Simulation summary

Crystal, Symmetry, Method, Remark, Relative total energy (I4̄m2 phase taken as zero) [meV atom⁻¹]
ordered Sn₀.₅Ge₀.₅, P6₃mc, DFT (PBEsol), doubtful: it includes the strain energy of another functional's geometry, -63.74
zinc blende Si₀.₅Ge₀.₅, F4̄3m, LDA (VWN), doubtful: it includes the strain energy of another functional's geometry, -228.4